Simulation summary

N1 V1 (space group Fm-3m, no. 225), under (111)[11-2] shear, all other stress components relaxed by DFT-r2SCAN (remark: in r2SCAN the structure is unstable, or nearly so, even before it's strained) -> ε⊥ (normal to the slip plane) at shear strain γ = 21% 5.4 %, ε⊥ (normal to the slip plane) at shear strain γ = 24.5% 6.4 %, ε⊥ (normal to the slip plane) at shear strain γ = 28% 7.5 %, ε⊥ (normal to the slip plane) at shear strain γ = 31.5% 8.8 %, ε⊥ (normal to the slip plane) at shear strain γ = 35% 10.2 %, ε⊥ (normal to the slip plane) at shear strain γ = 38.5% 11.7 %